r²SCAN+SOC run on NaCl-type RbBr, conduction electrons finished: thermoelectric power (TEP) at 300 K with doping of 1e+18 per cubic centimetre = -370 μV/K, thermoelectric power (TEP) at 300 K with doping of 1e+19 per cubic centimetre = -182 μV/K, thermoelectric power (TEP) at 300 K with doping of 1e+20 per cubic centimetre = -54 μV/K
r²SCAN+SOC run on 2H delafossite CuGaO2, conduction electrons finished: thermoelectric power (TEP) at 300 K with doping of 1e+18 per cubic centimetre = -404 μV/K, thermoelectric power (TEP) at 300 K with doping of 1e+19 per cubic centimetre = -212 μV/K, thermoelectric power (TEP) at 300 K with doping of 1e+20 per cubic centimetre = -66 μV/K
r²SCAN+SOC run on YAuTe2 (Amm2), positive charge carriers (holes) (remark: The undoped crystal's own electrons and holes change the coefficient by 10 μV/K or more up to 10²¹ per cm³ at 300 K, up to 10²¹ at 600 K and up to 10²¹ at 900 K, and the second set's often at heavier doping and lower temperature too. Those values, of which some even have their sign reversed, hang on the overlap, and on giving electrons and holes the same relaxation time. r2SCAN can close a real gap. HSE06 gives these bands no gap) finished: thermoelectric power (TEP) at 300 K with doping of 1e+18 per cubic centimetre = -1 μV/K, thermoelectric power (TEP) at 300 K with doping of 1e+19 per cubic centimetre = -1 μV/K, thermoelectric power (TEP) at 300 K with doping of 1e+20 per cubic centimetre = -1 μV/K, thermoelectric power (TEP) at 300 K with doping of 1e+21 per cubic centimetre = -2 μV/K
HSE06+SOC run on Y3AlC (Pm-3m), positive charge carriers (holes) finished: thermoelectric power (TEP) at 300 K with doping of 1e+18 per cubic centimetre = -32 μV/K, thermoelectric power (TEP) at 300 K with doping of 1e+19 per cubic centimetre = -31 μV/K, thermoelectric power (TEP) at 300 K with doping of 1e+20 per cubic centimetre = -8 μV/K, thermoelectric power (TEP) at 300 K with doping of 1e+21 per cubic centimetre = 37 μV/K
HSE06+SOC run on PbSnTe2 (P4/mmm), holes finished: thermoelectric power (TEP) at 300 K with doping of 1e+18 per cubic centimetre = 54 μV/K, thermoelectric power (TEP) at 300 K with doping of 1e+19 per cubic centimetre = 120 μV/K, thermoelectric power (TEP) at 300 K with doping of 1e+20 per cubic centimetre = 42 μV/K, thermoelectric power (TEP) at 300 K with doping of 1e+21 per cubic centimetre = 41 μV/K
HSE06+SOC run on K5AuAs2 (P6_3/mmc), positive charge carriers (holes) finished: thermoelectric power (TEP) at 300 K with doping of 1e+18 per cubic centimetre = 736 μV/K, thermoelectric power (TEP) at 300 K with doping of 1e+19 per cubic centimetre = 538 μV/K, thermoelectric power (TEP) at 300 K with doping of 1e+20 per cubic centimetre = 344 μV/K, thermoelectric power (TEP) at 300 K with doping of 1e+21 per cubic centimetre = 156 μV/K
HSE06+SOC run on BaYAgSe3 (Cmcm), positive charge carriers (holes) finished: thermoelectric power (TEP) at 300 K with doping of 1e+18 per cubic centimetre = 417 μV/K, thermoelectric power (TEP) at 300 K with doping of 1e+19 per cubic centimetre = 231 μV/K, thermoelectric power (TEP) at 300 K with doping of 1e+20 per cubic centimetre = 106 μV/K, thermoelectric power (TEP) at 300 K with doping of 1e+21 per cubic centimetre = 32 μV/K
HSE06+SOC run on LiTa3O8 (C2/c), positive charge carriers (holes) finished: thermoelectric power (TEP) at 300 K with doping of 1e+18 per cubic centimetre = 618 μV/K, thermoelectric power (TEP) at 300 K with doping of 1e+19 per cubic centimetre = 421 μV/K, thermoelectric power (TEP) at 300 K with doping of 1e+20 per cubic centimetre = 229 μV/K, thermoelectric power (TEP) at 300 K with doping of 1e+21 per cubic centimetre = 86 μV/K
r²SCAN+SOC run on Ba2LaTaO6 (C2/m), positive charge carriers (holes) finished: thermoelectric power (TEP) at 300 K with doping of 1e+18 per cubic centimetre = 757 μV/K, thermoelectric power (TEP) at 300 K with doping of 1e+19 per cubic centimetre = 559 μV/K, thermoelectric power (TEP) at 300 K with doping of 1e+20 per cubic centimetre = 361 μV/K, thermoelectric power (TEP) at 300 K with doping of 1e+21 per cubic centimetre = 171 μV/K
r²SCAN+SOC run on Bi2Cu2O2SeS (P4mm), holes (remark: The undoped crystal's own electrons and holes change the coefficient by 10 μV/K or more up to 10¹⁸ per cm³ at 300 K, up to 10¹⁹ at 600 K and up to 10²⁰ at 900 K, and the second set's often at heavier doping and lower temperature too. Those values, of which some even have their sign reversed, hang on the gap, and on giving electrons and holes the same relaxation time. r2SCAN usually makes a gap too narrow. HSE06 gives these bands a gap of 0.82 eV) finished: thermoelectric power (TEP) at 300 K with doping of 1e+18 per cubic centimetre = 614 μV/K, thermoelectric power (TEP) at 300 K with doping of 1e+19 per cubic centimetre = 429 μV/K, thermoelectric power (TEP) at 300 K with doping of 1e+20 per cubic centimetre = 248 μV/K, thermoelectric power (TEP) at 300 K with doping of 1e+21 per cubic centimetre = 113 μV/K
r²SCAN+SOC run on 6H-RbZnF3, positive charge carriers (holes) (remark: The holes are so heavy that they may hop rather than move in bands, which the calculation assumes) finished: thermoelectric power (TEP) at 300 K with doping of 1e+18 per cubic centimetre = 810 μV/K, thermoelectric power (TEP) at 300 K with doping of 1e+19 per cubic centimetre = 612 μV/K, thermoelectric power (TEP) at 300 K with doping of 1e+20 per cubic centimetre = 413 μV/K, thermoelectric power (TEP) at 300 K with doping of 1e+21 per cubic centimetre = 214 μV/K
HSE06 hybrid DFT run on Sc2(SeO3)2(SeO4) (P2_1/c), positive charge carriers (holes) (remark: The holes are so heavy that they may hop rather than move in bands, which the calculation assumes) finished: thermoelectric power (TEP) at 300 K with doping of 1e+18 per cubic centimetre = 697 μV/K, thermoelectric power (TEP) at 300 K with doping of 1e+19 per cubic centimetre = 499 μV/K, thermoelectric power (TEP) at 300 K with doping of 1e+20 per cubic centimetre = 300 μV/K, thermoelectric power (TEP) at 300 K with doping of 1e+21 per cubic centimetre = 104 μV/K
r²SCAN+SOC run on Ga2Ti2O7 (P2_1/c), conduction electrons finished: thermoelectric power (TEP) at 300 K with doping of 1e+18 per cubic centimetre = -731 μV/K, thermoelectric power (TEP) at 300 K with doping of 1e+19 per cubic centimetre = -532 μV/K, thermoelectric power (TEP) at 300 K with doping of 1e+20 per cubic centimetre = -335 μV/K, thermoelectric power (TEP) at 300 K with doping of 1e+21 per cubic centimetre = -144 μV/K
r²SCAN+SOC run on YbAgBi (P6_3mc), conduction electrons (remark: The undoped crystal's own electrons and holes change the coefficient by 10 μV/K or more up to 10²¹ per cm³ at 300 K, up to 10²¹ at 600 K and up to 10²¹ at 900 K, and the second set's often at heavier doping and lower temperature too. Those values hang on the overlap, and on giving electrons and holes the same relaxation time. r2SCAN can close a real gap) finished: thermoelectric power (TEP) at 300 K with doping of 1e+18 per cubic centimetre = -58 μV/K, thermoelectric power (TEP) at 300 K with doping of 1e+19 per cubic centimetre = -58 μV/K, thermoelectric power (TEP) at 300 K with doping of 1e+20 per cubic centimetre = -56 μV/K, thermoelectric power (TEP) at 300 K with doping of 1e+21 per cubic centimetre = -41 μV/K
r²SCAN+SOC run on ZnH2C4O4 (C2/c), holes (remark: The holes are so heavy that they may hop rather than move in bands, which the calculation assumes) finished: thermoelectric power (TEP) at 300 K with doping of 1e+18 per cubic centimetre = 793 μV/K, thermoelectric power (TEP) at 300 K with doping of 1e+19 per cubic centimetre = 595 μV/K, thermoelectric power (TEP) at 300 K with doping of 1e+20 per cubic centimetre = 396 μV/K, thermoelectric power (TEP) at 300 K with doping of 1e+21 per cubic centimetre = 199 μV/K
HSE06+SOC run on BaSr3Bi2O (I4mm), positive charge carriers (holes) finished: thermoelectric power (TEP) at 300 K with doping of 1e+18 per cubic centimetre = 376 μV/K, thermoelectric power (TEP) at 300 K with doping of 1e+19 per cubic centimetre = 189 μV/K, thermoelectric power (TEP) at 300 K with doping of 1e+20 per cubic centimetre = 43 μV/K
r²SCAN+SOC run on BiZnF5 (C2/c), positive charge carriers (holes) finished: thermoelectric power (TEP) at 300 K with doping of 1e+18 per cubic centimetre = 679 μV/K, thermoelectric power (TEP) at 300 K with doping of 1e+19 per cubic centimetre = 481 μV/K, thermoelectric power (TEP) at 300 K with doping of 1e+20 per cubic centimetre = 284 μV/K, thermoelectric power (TEP) at 300 K with doping of 1e+21 per cubic centimetre = 104 μV/K
r²SCAN+SOC run on WO3 (P21/c), electrons finished: thermoelectric power (TEP) at 300 K with doping of 1e+18 per cubic centimetre = -570 μV/K, thermoelectric power (TEP) at 300 K with doping of 1e+19 per cubic centimetre = -373 μV/K, thermoelectric power (TEP) at 300 K with doping of 1e+20 per cubic centimetre = -186 μV/K, thermoelectric power (TEP) at 300 K with doping of 1e+21 per cubic centimetre = -39 μV/K
HSE06+SOC run on ordered Hf0.5Ti0.5O2 (I-4m2), positive charge carriers (holes) finished: thermoelectric power (TEP) at 300 K with doping of 1e+18 per cubic centimetre = 676 μV/K, thermoelectric power (TEP) at 300 K with doping of 1e+19 per cubic centimetre = 478 μV/K, thermoelectric power (TEP) at 300 K with doping of 1e+20 per cubic centimetre = 283 μV/K, thermoelectric power (TEP) at 300 K with doping of 1e+21 per cubic centimetre = 114 μV/K
HSE06+SOC run on Cs3BP2 (C2/c), conduction electrons finished: thermoelectric power (TEP) at 300 K with doping of 1e+18 per cubic centimetre = -536 μV/K, thermoelectric power (TEP) at 300 K with doping of 1e+19 per cubic centimetre = -339 μV/K, thermoelectric power (TEP) at 300 K with doping of 1e+20 per cubic centimetre = -158 μV/K, thermoelectric power (TEP) at 300 K with doping of 1e+21 per cubic centimetre = -46 μV/K
HSE06+SOC run on Ba2AuAs (Fm-3m), positive charge carriers (holes) finished: thermoelectric power (TEP) at 300 K with doping of 1e+18 per cubic centimetre = 534 μV/K, thermoelectric power (TEP) at 300 K with doping of 1e+19 per cubic centimetre = 337 μV/K, thermoelectric power (TEP) at 300 K with doping of 1e+20 per cubic centimetre = 156 μV/K, thermoelectric power (TEP) at 300 K with doping of 1e+21 per cubic centimetre = 72 μV/K
r²SCAN+SOC run on AgMg2GaTe4 (I-42m), conduction electrons finished: thermoelectric power (TEP) at 300 K with doping of 1e+18 per cubic centimetre = -401 μV/K, thermoelectric power (TEP) at 300 K with doping of 1e+19 per cubic centimetre = -221 μV/K, thermoelectric power (TEP) at 300 K with doping of 1e+20 per cubic centimetre = -84 μV/K, thermoelectric power (TEP) at 300 K with doping of 1e+21 per cubic centimetre = -34 μV/K
HSE06 hybrid DFT run on Sc2Mo3O12 (Pbcn), conduction electrons finished: thermoelectric power (TEP) at 300 K with doping of 1e+18 per cubic centimetre = -609 μV/K, thermoelectric power (TEP) at 300 K with doping of 1e+19 per cubic centimetre = -411 μV/K, thermoelectric power (TEP) at 300 K with doping of 1e+20 per cubic centimetre = -215 μV/K, thermoelectric power (TEP) at 300 K with doping of 1e+21 per cubic centimetre = -57 μV/K
HSE06+SOC run on claudetite II (As2O3), conduction electrons finished: thermoelectric power (TEP) at 300 K with doping of 1e+18 per cubic centimetre = -564 μV/K, thermoelectric power (TEP) at 300 K with doping of 1e+19 per cubic centimetre = -368 μV/K, thermoelectric power (TEP) at 300 K with doping of 1e+20 per cubic centimetre = -184 μV/K, thermoelectric power (TEP) at 300 K with doping of 1e+21 per cubic centimetre = -67 μV/K
r²SCAN+SOC run on TaSbO4 (Pnna), conduction electrons finished: thermoelectric power (TEP) at 300 K with doping of 1e+18 per cubic centimetre = -660 μV/K, thermoelectric power (TEP) at 300 K with doping of 1e+19 per cubic centimetre = -462 μV/K, thermoelectric power (TEP) at 300 K with doping of 1e+20 per cubic centimetre = -271 μV/K, thermoelectric power (TEP) at 300 K with doping of 1e+21 per cubic centimetre = -101 μV/K
HSE06+SOC run on kesterite Cu2ZnGeS4, positive charge carriers (holes) finished: thermoelectric power (TEP) at 300 K with doping of 1e+18 per cubic centimetre = 556 μV/K, thermoelectric power (TEP) at 300 K with doping of 1e+19 per cubic centimetre = 363 μV/K, thermoelectric power (TEP) at 300 K with doping of 1e+20 per cubic centimetre = 197 μV/K, thermoelectric power (TEP) at 300 K with doping of 1e+21 per cubic centimetre = 70 μV/K
HSE06+SOC run on Ca2Ga2GeO7 (P21), holes (remark: The holes are so heavy that they may hop rather than move in bands, which the calculation assumes) finished: thermoelectric power (TEP) at 300 K with doping of 1e+18 per cubic centimetre = 695 μV/K, thermoelectric power (TEP) at 300 K with doping of 1e+19 per cubic centimetre = 496 μV/K, thermoelectric power (TEP) at 300 K with doping of 1e+20 per cubic centimetre = 300 μV/K, thermoelectric power (TEP) at 300 K with doping of 1e+21 per cubic centimetre = 121 μV/K
HSE06+SOC run on KNaGeO3 (Pna2_1), positive charge carriers (holes) (remark: The holes are so heavy that they may hop rather than move in bands, which the calculation assumes) finished: thermoelectric power (TEP) at 300 K with doping of 1e+18 per cubic centimetre = 775 μV/K, thermoelectric power (TEP) at 300 K with doping of 1e+19 per cubic centimetre = 576 μV/K, thermoelectric power (TEP) at 300 K with doping of 1e+20 per cubic centimetre = 378 μV/K, thermoelectric power (TEP) at 300 K with doping of 1e+21 per cubic centimetre = 179 μV/K
r²SCAN+SOC run on ZnIn4P4S (R3m), conduction electrons finished: thermoelectric power (TEP) at 300 K with doping of 1e+18 per cubic centimetre = -214 μV/K, thermoelectric power (TEP) at 300 K with doping of 1e+19 per cubic centimetre = -73 μV/K, thermoelectric power (TEP) at 300 K with doping of 1e+20 per cubic centimetre = -22 μV/K
r²SCAN+SOC run on SrAl2O4 (P2_1), positive charge carriers (holes) (remark: The holes are so heavy that they may hop rather than move in bands, which the calculation assumes) finished: thermoelectric power (TEP) at 300 K with doping of 1e+18 per cubic centimetre = 686 μV/K, thermoelectric power (TEP) at 300 K with doping of 1e+19 per cubic centimetre = 488 μV/K, thermoelectric power (TEP) at 300 K with doping of 1e+20 per cubic centimetre = 292 μV/K, thermoelectric power (TEP) at 300 K with doping of 1e+21 per cubic centimetre = 112 μV/K
HSE06+SOC run on HfPN3 (C2/c), conduction electrons finished: thermoelectric power (TEP) at 300 K with doping of 1e+18 per cubic centimetre = -612 μV/K, thermoelectric power (TEP) at 300 K with doping of 1e+19 per cubic centimetre = -414 μV/K, thermoelectric power (TEP) at 300 K with doping of 1e+20 per cubic centimetre = -222 μV/K, thermoelectric power (TEP) at 300 K with doping of 1e+21 per cubic centimetre = -48 μV/K
r²SCAN+SOC run on Na2Au (I4/mcm), conduction electrons (remark: The undoped crystal's own electrons and holes change the coefficient by 10 μV/K or more up to 10²¹ per cm³ at 300 K, up to 10²¹ at 600 K and up to 10²¹ at 900 K, and the second set's often at heavier doping and lower temperature too. Those values hang on the overlap, and on giving electrons and holes the same relaxation time. r2SCAN can close a real gap) finished: thermoelectric power (TEP) at 300 K with doping of 1e+18 per cubic centimetre = -2 μV/K, thermoelectric power (TEP) at 300 K with doping of 1e+19 per cubic centimetre = -2 μV/K, thermoelectric power (TEP) at 300 K with doping of 1e+20 per cubic centimetre = -2 μV/K, thermoelectric power (TEP) at 300 K with doping of 1e+21 per cubic centimetre = -1 μV/K